Calculated properties

Al₅CoV (P4/mmm)
functional: r2SCAN
atomic volume: 14.8 Å³/atom

FeB-type HfSi
functional: PBE
heat of formation: -0.81 eV/atom
experiment: formation enthalpy = -142 kJ/mol (298 K)

Cd₂Y (P4/mmm)
functional: r2SCAN
magnetic moment per atom: 0.05 μB per atom

BeGeF4 (P21/m)
functional: r2SCAN+rVV10
heat of formation: -2.83 eV/atom